Simulation summary

Task: estimate the PBE+D3 result for BiGaO3 [R3c].
Answer: calculated widest gap near the Fermi level 2.839 eV and calculated gap between filled and empty levels 2.839 eV

Q: What does DFT-PBEsol give for neutral interstitial Sb (Sb_i) in K2Sb2ZrS6 [P-3] (calculated in a cell of 33 atoms)?
A: The largest shift of a host atom is 0.223 Å.

Task: estimate the LAK result for CaMgTe2 [P3m1] (remark: doubtful: it includes the strain energy of another functional's geometry).
Answer: formation energy -1.2 eV per atom

Q: What does PBEsol+D3(BJ) give for a 2D sheet of AsGaSe2Te [Cm] (number of layers: 2) (remark: doubtful)?
A: The work function is 5.2 eV.

Task: estimate the PET-OMat-S (machine-learned potential) result for a CeLaAl2Si2(010) slab [Imm2] (8.5 Å slab).
Answer: surface energy 1.1 J/m²

Q: What does DFT-PBEsol give for the (10-10) surface of IrCuAl2 [P63mc] (10.8 Å film)?
A: The mean distance to the nearest neighbour is 2.466 Å, the distance between the film's outermost nuclei is 10.19 Å and the shortest distance between two atoms is 2.425 Å.

Task: estimate the r2SCAN+SOC result for a Zr3C2N(10-10) slab [P6_322] (9.7 Å slab).
Answer: calculated band gap 0.0 eV

Q: What does DFT (r2SCAN) give for LaYLuScO6 [R3]?
A: The hole mass (harmonic mean over directions) is 1.379 m_e and the energy of mixing from Y2LuScO6 and La2LuScO6 in the R3 structure is -7.978 meV/atom.

Task: estimate the r2SCAN+D3(BJ) result for a sheet of α-SnO [P4/nmm] (5 layers).
Answer: calculated smallest direct gap 1.938 eV
Measurements on bulk SnO (P4/nmm) find a smallest direct gap of 2.5 eV.

Q: What does WC give for a BaCa2As2(100) slab [Cmc2_1] (9.3 Å slab)?
A: The calculated smallest direct gap is 0.622 eV.

Q: What does SevenNet-0 (machine-learned potential) give for Ga2AlAs2Sb [Imm2]?
A: The shear modulus (Hill average) is 21.40 GPa, the Young's modulus (Hill average) is 56.43 GPa, the Poisson's ratio (Hill average) is 0.318, the Vickers hardness (empirical estimate) is 3.232 GPa, the longitudinal speed of sound in a polycrystal is 4.123 km/s and the transverse speed of sound in a polycrystal is 2.128 km/s.

Q: What does rSCAN give for a GeSi2(11-20) slab [P3m1] (H-terminated 3.9 Å slab)?
A: The ionization energy is 5.2 eV.

Task: estimate the r2SCAN+rVV10 result for 2H-WSSe.
Answer: electron effective mass 0.46 electron masses

Task: estimate the DFT (LDA) result for a ZnSiN2(11-20) slab [R3m] (4.5 Å slab).
Answer: calculated smallest direct gap 1.408 eV

Q: What does SevenNet-l3i5 (machine-learned potential) give for Mg4ZnCd2O7 [Cm]?
A: The bulk modulus is 144 GPa.

Task: estimate the HSE06@PBE result for a slab model of the (110) surface of PbSe (t ≈ 9 Å, outermost Pb atoms replaced with Ge).
Answer: calculated smallest direct gap 1.133 eV

Task: estimate the DFT-PBE result for an InSn(010) slab [C2/m] (11.5 Å slab).
Answer: work function 3.8 eV

Task: estimate the WC result for a 2D sheet of In2TeSe (remark: doubtful).
Answer: ionization energy 5.4 eV

Q: What does DFT (r2SCAN) give for a neutral Pb-on-As antisite (Pb_As) (8-fold site) in Mg4PbP2As2 [P4/mmm] (calculated in a cell of 36 atoms)?
A: The mean outward shift of the defect site's first shell of neighbours is 0.095 Å and the largest shift of a host atom is 0.477 Å.

Q: What does DFT-PBE give for Ga at the In position (Ga_In) in chalcopyrite CuInSe2 [I-42d] (1 in every 8 substituted)?
A: The calculated gap between filled and empty levels is 0.000 eV.

Task: estimate the AM05 result for a HfCoNiSi2(100) slab [I-4m2] (5.5 Å slab) (remark: doubtful: the cell's symmetry or starting geometry may have kept it from a lower structure).
Answer: work function 4.3 eV

Q: What does PET-MAD-S 1.6 (machine-learned potential) give for a Mg2HgZnTe4(11-20) slab [R3m] (9.1 Å slab)?
A: The surface energy is 0.3 J/m².

Q: What does DFT (LDA) give for K2TaNbO6 [P4/mmm]?
A: The calculated widest gap near the Fermi level is 1.582 eV and the calculated gap between filled and empty levels is 1.582 eV.
In the lab, KTa0.5Nb0.5O3 (alloy) shows a band gap of 3.6 eV.

Q: What does DFT-PBEsol give for a Ta2NbC3(100) slab [C2/m] (13.3 Å slab)?
A: The density of states within about 0.2 eV of the Fermi level is 0.253 states/eV per atom.